Formula & Case & Functional & Remark & Electric quadrupole coupling constant C_Q of the O-17 nucleus [MHz] \\
\hline
amorphous In-Ga oxide (In:Ga = 2:1) & O atom (bonded to 2 In and 1 Ga; 3.88 Å from the defect) at an O vacancy (charge 0; the missing O was bonded to 4 In; nearest metals In at 1.8 Å, In at 1.9 Å, In at 2.4 Å, In at 2.5 Å and Ga at 3.5 Å) & LAK on r²SCAN geometries & such values missed their lab check; a learned potential made the glass; the sign means little, as η is near 1 & 3.81 \\